{"formula": "La2Be2GeO7", "sg": "P-421m, #113", "xc": "r²SCAN", "ρ [g cm⁻³]": 5.45, "signed distance to the hull of all other phases (positive above) [meV atom⁻¹]": -21, "cohesive energy E_c [eV atom⁻¹]": 6.37}
{"formula": "PdIn4", "sg": "Im-3m, #229", "xc": "r²SCAN", "ΔH_f [eV atom⁻¹]": -0.19}
{"formula": "NbTc2Ge", "sg": "Cmcm, #63", "xc": "r²SCAN", "ΔH_f [eV atom⁻¹]": -0.33}
{"formula": "YNbGeH", "sg": "I4/mmm, #139", "xc": "GGA-PBEsol", "net spin moment [μB per atom]": 0.00}
{"formula": "Pb3InTe4", "sg": "Pm-3m", "xc": "PBEsol with the coupling to phonons", "γ [mJ/(mol K²)]": 13.72}
{"formula": "In2Te3", "sg": "Cc, #9", "xc": "HSE", "calculated minimum direct band gap [eV]": 1.31, "experiment": "In2Te3 (F-43m): smallest direct gap 1.14 eV (298 K)"}
{"formula": "Li2CuSiP", "sg": "Imm2", "xc": "r²SCAN", "volume per atom [Å³/atom]": 14.7}
{"formula": "YGeS", "sg": "P4/nmm, #129", "xc": "r²SCAN", "net spin moment [μB per atom]": 0.00}
{"formula": "LuRh3B2", "sg": "P6/mmm, #191", "case": "wavelength: 633, thickness: 10", "xc": "r2SCAN+rVV10", "lowest plasma energy ħω_p over all polarisations [eV]": 2.86, "reflectance R at λ = 633 nm [%]": 57, "plasmonic figure of merit −ε′/ε″ at 633 nm": 0.07, "L*": 78, "color coordinate a*": 0.00, "b*": 6}
{"formula": "YTiGe", "sg": "P4/nmm, #129", "xc": "a learned potential, quasi-harmonic to first order, on a structure that the potential relaxed and DFT didn't", "coefficient of linear thermal expansion parallel to c at 300 K (machine learning force field) [×10⁻⁶ K⁻¹]": 7.2}
{"formula": "SICl2", "sg": "C2/m, #12", "xc": "r2SCAN+rVV10", "ρ [g cm⁻³]": 2.87, "signed distance to the hull of all other phases (positive above) [meV atom⁻¹]": 119, "cohesive energy E_c [eV atom⁻¹]": 1.93}
{"formula": "Li2SiN2", "sg": "P-3m1", "xc": "r²SCAN", "effective mass of electrons [mₑ]": 0.52}